Calculated properties

r²SCAN on r²SCAN+rVV10 geometries predicts that an N atom (in a molecule with no bond to the surface; bonded to H, N and C; donating an H bond to O) of intact adsorbed benzotriazole on (101)-oriented α-cristobalite SiO$_{2}$ with surface concentrations of 2.4 × 10¹⁴ OSi(CH3)3/cm² and 2.4 × 10¹⁴ OH/cm² (coverage = 0.61/nm2) (remark: one of several forms of this termination) has a ground-state Bader charge of N of -0.88 e, a Bader charge on N in the core-hole state, including the charge of the hole of -0.97 e and a Bader electrons gained by the adsorbate upon core-hole creation (overestimates the charge transfer) of 0.09.
r2SCAN gives interstitial Au in wurtzite GaN in P63mc (charge +1, atom: N with 3 Ga at 1.90 to 2.04 Å and 1 Au at 1.97 Å, 2.0 Å from the defect) a ground-state Bader charge of N of -1.44 e and a Bader charge difference Δq of N (defective minus pristine crystal) of 0.17 e.
r²SCAN on r²SCAN+rVV10 geometries gives an N atom (in C9H24N3Zr; bonded to 2 C and Zr; one of 2 alike) of the adsorbed product of the step O-H* + Zr(NEtMe)4 → O-Zr(NEtMe)3* + HNEtMe on hydroxylated monoclinic ZrO2(001), with 7.5 bridging OH per nm² (coverage 0.93 per nm²) (remark: the product may have lower forms) a ground-state Bader charge of N of -1.28 e, a Bader charge on N in the core-hole state, including the charge of the hole of -1.20 e, a Bader electrons gained by the adsorbate upon core-hole creation (overestimates the charge transfer) of 0.18 and a difference between the highest and lowest initial-state N 1s shifts of like atoms of 0.07 eV.
r²SCAN on r²SCAN+rVV10 geometries predicts that an N atom (in C6H16NSi; bonded to 2 C and Si) of reacted SiH3(NiPr2) (split into C6H16NSi (on Hf and O) and H (on Hf)) on clean m-HfO$_{2}$(001) (coverage = 0.95/nm2) (remark: the surface is metastable, as it has a lower form; other products may be lower) has a ground-state Bader charge of N of -1.56 e, a Bader charge on N in the core-hole state, including the charge of the hole of -1.34 e and a Bader electrons gained by the adsorbate upon core-hole creation (overestimates the charge transfer) of 0.13.
r2SCAN gives a C$_{N}$-O$_{N}$ pair in h-BN in P6$_{3}$/mmc, no. 194 (at the experimental lattice parameters, charge state 0) a N Bader charge (mean of 2 atoms, 3.3 Å from defect centre) of -2.22 e, a N Bader charge (mean of 2 atoms, 3.4 Å from defect centre) of -2.22 e, a q$_{Bader}$(N) for one atom 3.7 Å from the defect center of -2.22 e, a q$_{Bader}$(N) for one atom 3.8 Å from the defect center of -2.22 e and a q$_{Bader}$(B) for one atom 4.0 Å from the defect center of 2.22 e.
r2SCAN predicts that an N atom (bonded to 5 Ta at 2.08 to 2.22 Å; 2.1 Å from the defect's centre; 1.5 Å into the electrode from the electrode's outer plane) at interstitial H (3.2 Å into the electrode from the electrode's outer plane) in a stack of amorphous HfO2 between TaN(001) electrodes with 4.8 more O per nm² (remark: one small model of the interface; the stack has a lower, rebuilt form) has a ground-state Bader charge of N of -1.62 e.
r²SCAN on r²SCAN+rVV10 geometries gives a surface N atom (bonded to 5 Ti, and to C of the adsorbate; 0.1 Å below the adsorbate-free surface's top heavy atom) beside intact adsorbed CF on clean TiN(100) surface (coverage = 0.86/nm2) (remark: at best metastable, as a reacted form is lower) a ground-state Bader charge of N of -1.69 e and a Bader charge on N in the core-hole state, including the charge of the hole of -1.44 e.
r²SCAN on r²SCAN+rVV10 geometries gives a surface N atom (bonded to 5 Ta, and to Si of the adsorbate; 0.1 Å above the adsorbate-free surface's top heavy atom) beside intact adsorbed Si(OEt)4 on bare, distorted (100) surface of cubic TaN (coverage = 0.65/nm2) (remark: the thin slab distorts; the surface is metastable, as it has a lower form) a ground-state Bader charge of N of -1.85 e and a Bader charge on N in the core-hole state, including the charge of the hole of -1.53 e.
r²SCAN on r²SCAN+rVV10 geometries gives a surface N atom (bonded to 2 H and Al, and to Mo of the adsorbate; donating an H bond to N; level with the adsorbate-free surface's top heavy atom) beside intact adsorbed MoO2Cl2 on AlN(10-10) with one NH$_{2}$ on each surface Al atom and one H on each surface N atom (coverage = 1.08/nm2) a ground-state Bader charge of N of -1.53 e and a Bader charge on N in the core-hole state, including the charge of the hole of -1.41 e.